Calculated properties

When HCOOH adsorbed on Ru(10-15) precovered with 0.6 cymene per nm² (1.69 nm² cell, cymene: p-cymene) is calculated with optB88-vdW//rev-vdW-DF2 (remark: the same calculation in rev-vdW-DF2 missed its lab check on clean surfaces; an adsorbed state may be short-lived; the search may have missed a lower arrangement of the layer), the adsorption energy (negative if bound) is -1.36 eV. When the gas-phase dissociation CrO2H(OiPr)⁻ → Cr(O)H(OiPr)⁻ + O is calculated with ωB97M-V//ωB97X-D3(BJ) (remark: not checked against measurements; the double hybrid and the other functionals disagree), the dissociation energy at 0 K is 5.39 eV.